{"compound": "hydroxylated monoclinic HfO2(001), with 7.6 bridging OH per nm², then modified (OH replaced by F: 0.9 per nm²)", "system": "recoil ejection of HfF from the surface, outward kick normal to the surface on all of HfF including shared ligands, 5 Hf-O and 1 F-Hf bonds to the surface, Hf 1.75 Å below the highest atom, A = 1.06 nm², T = 0 K", "method": "RPBE on r²SCAN geometries", "remark": "not checked against measurements", "unrelaxed binding energy of HfF (cost of removal as a neutral unit, all atoms fixed) [eV]": 17.76}